Calculated properties

Within DFT-HSE06, a B-for-Si substitution adjacent to an interstitial F atom (B_Si–F_i) in zincblende SiGe (ordered arrangement of the alloy atoms) (remark: B_Si–F_i can rearrange into a lower defect; B_Si(-1) can rearrange into a lower defect; F_i can rearrange into a lower defect) is found to have a pair binding energy (B_Si[1-] + F_i[1-] → (B_Si–F_i)[2-], positive if bound) of -0.52 eV. Within DFT-r2SCAN, a F-for-O substitution adjacent to a Sr-for-Hf substitution (F_O–Sr_Hf) in monoclinic HfO2 in P21/c, monoclinic is found to have a pair binding energy (F_O[1+] + Sr_Hf[2-] → (F_O–Sr_Hf)[1-], positive if bound) of 0.99 eV. Within DFT-HSE06, a Mg-for-B substitution adjacent to a vacancy on the B sublattice (Mg_B–V_B) in hexagonal BN (remark: Mg_B–v_B(-4) may not be converged; Mg_B–v_B can rearrange into a lower defect; v_B(-3) may not be converged; v_B can rearrange into a lower defect) is found to have a pair binding energy (Mg_B[1-] + V_B[3-] → (Mg_B–V_B)[4-], positive if bound) of 0.24 eV. Within DFT-HSE06, a Be-for-In substitution adjacent to a vacancy on the P sublattice (Be_In–V_P) in zincblende InP in F-43m, cubic is found to have a pair binding energy (Be_In[1-] + V_P[3+] → (Be_In–V_P)[2+], positive if bound) of 1.25 eV and a pair binding energy (Be_In[1-] + V_P[1+] → (Be_In–V_P)[0], positive if bound) of 0.72 eV.